First-principles data

rev-vdW-DF2 predicts that the reaction MoHCp2* → MoH(Cp)* + (Cp)* on Mo/Si-terminated tetragonal MoSi2(110) has a transition-state Mo–C bond length for the bond being broken of 2.96 Å, an abs(ν_imag) at the TS, rigid slab of 118 cm-1, a net adsorbate charge at the transition state from Bader analysis of -0.46 e and a zero-point energy contribution to the forward activation barrier of -0.01 eV.

rev-vdW-DF2 predicts that the reaction MoCp(CO)2(NO)* + H* → Mo(CO)2(NO)* + CpH* on Mo(111) (remark: the saddle is only one stage's, and another may be higher; DFT didn't follow the whole path) has a transition-state Mo–C bond length for the bond being broken of 2.60 Å, a d(C–H) at the transition state for the incipient bond of 1.18 Å, an abs(ν_imag) at the TS, rigid slab of 102 cm-1, a net adsorbate charge at the transition state from Bader analysis of -3.25 e and a zero-point energy contribution to the forward activation barrier of 0.00 eV.